Simulation summary

crystal; space group; functional; result
Mn3F8·12H2O; P-1; r2SCAN+U+rVV10; "average Bader volume of Mn 8.5 Å³; average Bader volume of O 18.1 Å³; average Bader volume of H 1.7 Å³; average Bader volume of F 15.2 Å³"
MgRhSn3; C2/m, #12; r2SCAN; "average Bader volume of Mg 7.2 Å³; average Bader volume of Rh 25.7 Å³; average Bader volume of Sn 27.3 Å³"
Ni2CuIn; I4/mmm, #139; r2SCAN; "average Bader volume of Ni 12.4 Å³; average Bader volume of Cu 12.0 Å³; average Bader volume of In 14.7 Å³"
Ba8GeN2; C2/m, #12; r2SCAN+rVV10; "average Bader volume of Ba 55.5 Å³; average Bader volume of Ge 65.9 Å³; average Bader volume of N 25.9 Å³"
K2Sn5Cl12; C2/m; r2SCAN+rVV10; "average Bader volume of K 19.7 Å³; average Bader volume of Sn 25.5 Å³; average Bader volume of Cl 31.5 Å³"
Au8Al2Bi; C2/m, #12; r2SCAN; "average Bader volume of Au 21.0 Å³; average Bader volume of Al 6.2 Å³; average Bader volume of Bi 22.8 Å³"
Ti5AuSn3; Ima2, #46; r2SCAN; "average Bader volume of Ti 12.4 Å³; average Bader volume of Au 22.5 Å³; average Bader volume of Sn 27.6 Å³"
C13H15CuN3O6S; P-1, #2; r2SCAN+rVV10; "average Bader volume of N 12.7 Å³; average Bader volume of H 4.7 Å³; average Bader volume of Cu 10.4 Å³; average Bader volume of C 9.2 Å³; average Bader volume of O 17.6 Å³; average Bader volume of S 5.1 Å³"
Y7Cu3Te12; P1; r2SCAN+rVV10; "average Bader volume of Y 16.2 Å³; average Bader volume of Cu 15.8 Å³; average Bader volume of Te 42.7 Å³"
SrMgAu2Zn; I-4m2; r2SCAN; "average Bader volume of Sr 19.3 Å³; average Bader volume of Mg 6.9 Å³; average Bader volume of Au 33.3 Å³; average Bader volume of Zn 18.6 Å³"
LaAuS2; Pbcm, #57; r2SCAN; "average Bader volume of La 20.7 Å³; average Bader volume of Au 22.4 Å³; average Bader volume of S 24.5 Å³"
MnBe12; I4/mmm, #139; r2SCAN; "average Bader volume of Mn 12.8 Å³; average Bader volume of Be 3.7 Å³"
SnTaS2; P-6m2, #187; r2SCAN; "average Bader volume of Sn 27.4 Å³; average Bader volume of Ta 13.1 Å³; average Bader volume of S 21.8 Å³"
V6FeGa; Pm-3; r2SCAN; "average Bader volume of V 11.8 Å³; average Bader volume of Fe 16.2 Å³; average Bader volume of Ga 16.9 Å³"
TiP3O9; Cc, #9; r2SCAN+U; "average Bader volume of Ti 8.2 Å³; average Bader volume of P 2.8 Å³; average Bader volume of O 16.3 Å³"
Mg8Zn2Ga3; Cmmm, #65; r2SCAN; "average Bader volume of Mg 8.4 Å³; average Bader volume of Zn 44.1 Å³; average Bader volume of Ga 39.0 Å³"
Ca3Pd4Sn4; Immm, #71; r2SCAN; "average Bader volume of Ca 14.6 Å³; average Bader volume of Pd 25.1 Å³; average Bader volume of Sn 27.7 Å³"
Bi2CoPtO8; Cmmm, #65; r2SCAN+U; "average Bader volume of Bi 13.1 Å³; average Bader volume of Co 9.1 Å³; average Bader volume of Pt 12.6 Å³; average Bader volume of O 12.3 Å³"
Nb5Si3; I4/mcm, #140; r2SCAN; "average Bader volume of Nb 15.4 Å³; average Bader volume of Si 17.3 Å³"
Ba2MgHfS5; Cmc21, #36; r2SCAN+rVV10; "average Bader volume of Ba 25.7 Å³; average Bader volume of Mg 6.2 Å³; average Bader volume of Hf 12.8 Å³; average Bader volume of S 31.2 Å³"
CuScSnSe2S; Cmcm, #63; r2SCAN; "average Bader volume of Cu 12.9 Å³; average Bader volume of Sc 10.6 Å³; average Bader volume of Sn 22.0 Å³; average Bader volume of Se 28.3 Å³; average Bader volume of S 23.2 Å³"
CaIrPd; Imma, #74; r2SCAN; "average Bader volume of Ca 12.8 Å³; average Bader volume of Ir 22.3 Å³; average Bader volume of Pd 19.6 Å³"
Pt5Si; C2/m, #12; r2SCAN; "average Bader volume of Pt 16.7 Å³; average Bader volume of Si 7.4 Å³"
HfZrRhCu; Amm2; r2SCAN; "average Bader volume of Hf 14.6 Å³; average Bader volume of Zr 14.7 Å³; average Bader volume of Rh 22.7 Å³; average Bader volume of Cu 18.4 Å³"